Calculated properties

1. C54 TiSi₂ (011) twin boundary with Zn substituting for Ti, 0.88 nm⁻² solute, setting a < b < c: DFT-PBEsol (remark: not checked against measurements) E_seg at the most stable site vs. the same site type in bulk TiSi₂ (negative if bound) -0.60 eV